Calculated properties

PBEsol+DMFT at 600 K, paramagnetic run on Li2MgFeO4 in Pmn21 finished: highest DMFT-calculated instantaneous local moment along the quantization axis = 3.92 Bohr magnetons, largest long-lived local moment along one axis in paramagnetic DMFT = 3.79 Bohr magnetons, paramagnetic bandgap Eg calculated with DMFT = 0.3 eV
r2SCANh run on Mn2 Si1 Te4 in Pccm finished: highest magnetic moment on any atom = 4.41 Bohr magnetons, magnetic polarization J = 0.00 T, min(E_non-FM) − EFM = -227 meV per magnetic atom
DFT-HSE06 run on B2 Be2 O5 in C2 finished: calculated lowest direct bandgap = 9.27 eV
r2SCAN+U run on NaPr2Cl6 in P42/m (remark: 4f moments left out) finished: highest magnetic moment on any atom = 0.21 Bohr magnetons, magnetic polarization J = 0.00 T, min(E_non-FM) − EFM = -6.8 meV per magnetic atom
r2SCAN+rVV10 run on yttrium niobium palladium selenide (YNbPd2Se5) in P1 finished: atomic volume = 23.1 Å³ per atom
DFT-r2SCAN run on terbium titanium vanadium nitride (TbTiVN4) in P21/c (remark: 4f moments left out) finished: magnetization M = 0.00 μB per atom
DFT-r2SCAN run on ruthenium silicide (Ru7Si8) in R3 finished: density = 7.71 g/cc, decomposition energy (negative if stable) = 59 meV per atom, cohesive energy of the solid = 6.01 eV per atom, electronic density of states at the Fermi level N(EF) = 0.38 per eV per atom
r2SCAN+rVV10 run on AlCrO4F in Cmc21 finished: atomic volume = 13.2 Å³ per atom